Computed values

O-terminated TiN(111) with 1 ML O on the sites of the next N layer and H on 1/3 of the O atoms, reaction C5H13O2Si* + H2O → C5H14O3Si + H* at a full inhibitor layer of trimethoxy(propyl)silane (bound by Si(nPr)(OMe)3 + H* → SiC5H13O2* + CH4O; 1.8 per nm²), 1.62 nm² cell, gas at 10 Pa by transition-state theory on optB88-vdW//r²SCAN+rVV10 (remark: r2SCAN+rVV10 missed its lab check on layers' densities and losses; other bonds change too; with estimated vibrations) => log10 of the rate constant from the adsorbed state in s⁻¹ at 250 °C -12.7
bare Mo(110) surface, tris(tert-butoxy)(hydroxy)silane adsorbed on a full inhibitor layer of butanethiol (bound by BuSH → C4H9S* + ½ H2; 5.9 per nm²), less one molecule per cell,, 1.54 nm² cell by optB88-vdW//r²SCAN+rVV10 (remark: not checked against measurements) => E_ads of the molecule (negative = bound) -1.04 eV
bare Cu(111), reaction C6H5S* + H2 → PhSH + H* at a full inhibitor layer of benzenethiol (bound by PhSH → C6H5S* + ½ H2; 5.4 per nm²), 1.48 nm² cell by RPBE//r²SCAN+rVV10 (remark: r2SCAN+rVV10 missed its lab check on layers' densities and losses; a higher saddle may lie on the way) => energy of the transition state with respect to the separated reactants 1.21 eV, largest on-path barrier, referenced to a local minimum along the path 0.53 eV
OH-terminated a-MoO₃ (4.1 OH/nm²) as a model for molybdenum native oxide, reaction Hf(MeCp)2Me2 → C14H19Hf* + H* (by C-H scission; Hf(MeCp)2Me2 = dimethylbis(methylcyclopentadienyl)hafnium), 1.46 nm² cell, gas at 10 Pa by transition-state theory on optB88-vdW//r²SCAN+rVV10 (remark: r2SCAN+rVV10 missed its lab check on sticking probabilities; a higher saddle may lie on the way; an unconfirmed saddle; an upper limit; one patch of a glass that a learned potential made; other bonds change too; with estimated vibrations) => log10 of the net turnover frequency in s⁻¹ at 150 °C, neglecting competing reactions -9.2, log10 of the net turnover frequency in s⁻¹ at 250 °C, neglecting competing reactions -7.8, log10 of the net turnover frequency in s⁻¹ at 350 °C, neglecting competing reactions -7.1, log10 of the net turnover frequency in s⁻¹ at 450 °C, neglecting competing reactions -8.0
methylated amorphous SiO2 (a model of SiOCH), with 2.8 Si-CH3 and 1.4 OH per nm², N2H4 adsorbed on a full inhibitor layer of acetic acid (bound by AcOH + OH* → C2H3O2* + H2O; 0.7 per nm²), 1.45 nm² cell, gas at 10 Pa by transition-state theory on ωB97M-V//r²SCAN+rVV10 (remark: r2SCAN+rVV10 missed its lab check on layers' densities and losses; one patch of a glass that a learned potential made; the slab may have a lower form) => log10(θ) at adsorption-desorption equilibrium for the intact molecule, 250 °C, reactions ignored -9.3
a-Si₃N₄ [4.3 NH₂ + 4.3 NH per nm²] in comparison with a-SiO₂ [4.1 OH per nm²], initial uptake of bis(acetylacetonato)dicarbonylruthenium with no inhibitor, precursor at 10 Pa by transition-state theory on r²SCAN+rVV10 (no better than guessing on published processes) (remark: this method missed its lab check on sticking probabilities; first steps on ideal surfaces, not a film's selectivity; one patch of a glass that a learned potential made; the limits are for a further step that takes 1 s or no time; the slab has a lower form; this approach missed its lab check on selectivity; uptake on Si3N4 may be too low; uptake on SiO2 is rough) => lower bound on log10 of the Si₃N₄:SiO₂ uptake-rate ratio at 150 °C -8.5, upper bound on log10(r_Si₃N₄/r_SiO₂) at 150 °C -3.4
4H-SiC(0001), with one H on each top Si atom, reaction Si-H* + MoCl5 → Si-MoCl4* + HCl, 0.98 nm² cell, gas at 10 Pa by transition-state theory on optB88-vdW//r²SCAN+rVV10 (remark: r2SCAN+rVV10 missed its lab check on sticking probabilities; from a constrained structure, not a true saddle; on the hexagonally stacked one of this polytype's two terraces; with estimated vibrations) => log10 of the net turnover frequency in s⁻¹ at 150 °C, neglecting competing reactions -19.9, log10 of the net turnover frequency in s⁻¹ at 250 °C, neglecting competing reactions -16.3, log10 of the net turnover frequency in s⁻¹ at 350 °C, neglecting competing reactions -13.8, log10 of the net turnover frequency in s⁻¹ at 450 °C, neglecting competing reactions -11.9
amorphous HfO₂ with 6.7 OH/nm², reaction O-H* + Mo(NMe2)4 → O-Mo(NMe2)3* + HNMe2 (Mo(NMe2)4 = tetrakis(dimethylamido)molybdenum), 1.19 nm² cell, gas at 10 Pa by transition-state theory on r²SCAN+rVV10 (remark: not checked against measurements; one patch of a glass that a learned potential made; the path was followed in a higher electronic state) => kB T² d ln k_des/dT for the gaseous product at 250 °C 0.76 eV, base-10 logarithm of the Arrhenius A factor for release of the gaseous product from the surface, in s⁻¹, at 250 °C 18.1, log10 k_des (k_des in s⁻¹) for the gaseous product at 250 °C 10.8
bare W(110) surface, reaction MoCl5 → MoCl4* + Cl* at a full inhibitor layer of 1,2-ethanedithiol (bound by ethanedithiol → C2H5S2* + ½ H2; 3.4 per nm²), less one molecule per cell,, 1.48 nm² cell by rev-vdW-DF2//r²SCAN+rVV10 (remark: not checked against measurements; other bonds change too; the inhibitors move aside, over an unknown barrier) => ΔE_rxn (separated reactants → adsorbed products) -5.56 eV
bare cubic TaN(100), distorted, reaction HfCl4 → HfCl3* + Cl* at a full inhibitor layer of ethanol (bound by EtOH → C2H5O* + ½ H2; 7.8 per nm²), 1.54 nm² cell, gas at 10 Pa by transition-state theory on r²SCAN+rVV10 (remark: not checked against measurements; from a constrained structure, not a true saddle; its electronic state is in doubt; the final products' energy is unknown; the ideal slab's distortion is peculiar to this cell; with estimated vibrations) => log10 of the net turnover frequency in s⁻¹ at 150 °C, neglecting competing reactions -40.1, log10 of the net turnover frequency in s⁻¹ at 250 °C, neglecting competing reactions -32.6, log10 of the net turnover frequency in s⁻¹ at 350 °C, neglecting competing reactions -27.5
model native oxide of W: a-WO₃, 4.1 OH nm⁻², inhibitor layer of trimethoxy(propyl)silane (bound by Si(nPr)(OMe)3 + H* → SiC5H13O2* + CH4O), 1.46 nm² cell by optB88-vdW//r²SCAN+rVV10 (remark: r2SCAN+rVV10 missed its lab check on layers' densities and losses; one patch of a glass that a learned potential made) => saturation coverage θ_sat (filled until no sites remain or further molecules gain over 0.5 eV less than the first) 2.0 molecules per nm²
bare Ru(0001) surface, reaction Ru(tmm)(CO)3 → Ru(tmm)(CO)2* + CO* (Ru(tmm)(CO)3 = tricarbonyl(trimethylenemethane)ruthenium) at a full inhibitor layer of p-toluidine (bound by toluidine → C7H8N* + ½ H2; 1.9 per nm²), 1.57 nm² cell, gas at 10 Pa by transition-state theory on rev-vdW-DF2//r²SCAN+rVV10 (remark: not checked against measurements; from a constrained structure, not a true saddle; the inhibitors move aside, over an unknown barrier; the top may be a constrained point on the way into the layer; with estimated vibrations) => log10 of the net turnover frequency in s⁻¹ at 150 °C, neglecting competing reactions -12.1, log10 of the net turnover frequency in s⁻¹ at 250 °C, neglecting competing reactions -10.1, log10 of the net turnover frequency in s⁻¹ at 350 °C, neglecting competing reactions -8.7
bare Co(0001), reaction Co(CO)3(NO) → Co(CO)2(NO)* + CO*, 0.84 nm² cell by rev-vdW-DF2//r²SCAN+rVV10 (remark: not checked against measurements) => ΔE_rxn (separated reactants → adsorbed products) -2.58 eV
disordered RuO₂/Ru(0001) with 3.8 OH nm⁻², a stand-in for ruthenium's native oxide, reaction HfCp(OMe)3 → Hf(C5H5)(OMe)2* + OMe* (HfCp(OMe)3 = (cyclopentadienyl)trimethoxohafnium), 1.57 nm² cell by RPBE//r²SCAN+rVV10 (remark: r2SCAN+rVV10 missed its lab check on barriers; its electronic state is in doubt; one patch of a glass that a learned potential made; the saddle may be that of another motion) => energy of the transition state with respect to the separated reactants 2.10 eV
bare NiAl(110) slab, MoO2Cl2 adsorbed on a full inhibitor layer of aniline (bound by aniline → C6H6N* + ½ H2; 4.3 per nm²), less one molecule per cell,, 0.92 nm² cell by optB88-vdW//r²SCAN+rVV10 (remark: not checked against measurements) => E_ads of the molecule (negative = bound) -2.15 eV
bare Rh(111) surface, reaction Ru(tmm)(CO)3 → C7H5O3Ru* + H* (by C-H scission; Ru(tmm)(CO)3 = tricarbonyl(trimethylenemethane)ruthenium), 0.99 nm² cell by optB88-vdW//r²SCAN+rVV10 (remark: r2SCAN+rVV10 missed its lab check on barriers; its electronic state is in doubt; other bonds change too; r2SCAN+rVV10's magnetism here may be an artefact) => energy of the transition state with respect to the separated reactants -2.65 eV, largest on-path barrier, referenced to a local minimum along the path 0.32 eV